| formula | case | functional | remark | result |
|---|---|---|---|---|
| bare Ru(0001) | RuO4 adsorbed on a full inhibitor layer of 1-octanethiol (bound by OctSH → C8H17S* + ½ H2; 5.7 per nm²), 1.57 nm² cell | transition-state theory on rev-vdW-DF2//r2SCAN+rVV10 | not checked against measurements; it binds more strongly between the inhibitors; the adsorbed precursor is ionized, so this holds only at about one per cell; with estimated vibrations | Arrhenius activation energy of molecular desorption (250 °C) 0.51 eV; log10 of the rate constant of molecular desorption in s⁻¹ (150 °C) 9.3; log10 of the rate constant of molecular desorption in s⁻¹ (250 °C) 10.5; log10 of the rate constant of molecular desorption in s⁻¹ (350 °C) 11.2 |
| clean Pt(111) surface | MoO2Cl2 adsorbed on a full inhibitor layer of butylphosphonic acid (bound by BuPO3H2 → PC4H10O3* + ½ H2; 4.8 per nm²), 1.67 nm² cell, gas at 10 Pa | transition-state theory on r2SCAN+rVV10 | not checked against measurements; with estimated vibrations | log10 of the equilibrium fractional coverage by the intact molecule, ignoring reactions (400 °C) -7.9 |
| pristine TiN(100) | reaction CH3S* + H2 → MeSH + H* at a full inhibitor layer of methanethiol (bound by MeSH → CH3S* + ½ H2; 6.2 per nm²), 1.78 nm² cell | rev-vdW-DF2//r2SCAN+rVV10 | r2SCAN+rVV10 missed its lab check on layers' densities and losses | activation barrier (from the adsorbed state) 0.97 eV; transition-state energy (relative to the separated reactants) 0.90 eV; reaction energy (from the separated reactants to the adsorbed products) 0.65 eV; reaction energy (from the separated reactants to the separated products) 1.53 eV; desorption energy of the gaseous product 0.88 eV |
| amorphous Si3N4 with 4.3 NH2 and 4.3 NH per nm² | Mo(CO)6 adsorbed on a full inhibitor layer of octylphosphonic acid (bound by OctPO3H2 + NH2* → PC8H18O3* + NH3; 4.3 per nm²), less one molecule per cell,, 1.16 nm² cell | r2SCAN+rVV10 | one patch of a glass that a learned potential made; the reference layer relaxed to a lower form; the slab has a lower form | shortest distance from the molecule's O to an inhibitor's H 2.51 Å; height of the precursor's Mo above the undisturbed layer's top heavy atom 1.6 Å; net Bader charge of the adsorbed molecule -0.03 e |